MgO, C-on-O substitution (C<sub>O</sub>), charge -2, atom: Mg with 1 C at 2.05 Å and 5 O at 2.16 to 2.19 Å, 2.1 Å from the defect by r2SCAN ΔSCF (remark: such values missed their lab check, which had only other elements; the frozen core may make Mg's shifts 10 to 20% too large) => core-level Mg 2p binding-energy shift (relative to the perfect crystal) -2.10 eV, initial-state part of the Mg 2p shift (relative to the perfect crystal) -1.83 eV, final-state (screening) part of the Mg 2p shift (relative to the perfect crystal) -0.27 eV